Within DFT (r2SCAN), Sn_Ga point defect close to the interface of amorphous HfO2 on amorphous InGa3Zn2O8 (interface 1, depth 1.4 Å into a-InGa3Zn2O8, 5 oxygen neighbors) (remark: one site in one model; shallow levels aren't counted; includes a wider rearrangement of the stack; a lower state of another sort isn't counted) is found to have a q for E_VBM ≤ EF ≤ E_CBM in a-InGa3Zn2O8 of 1 e.